Calculated properties

| crystal | space group | method | density of electronic states g(E) within roughly 0.2 eV on either side of the Fermi level [states/eV per atom] |
|---|---|---|---|
| rhombohedral Sc2Ru3Ir | R-3m, no. 166 | PBEsol+SOC | 0.896 |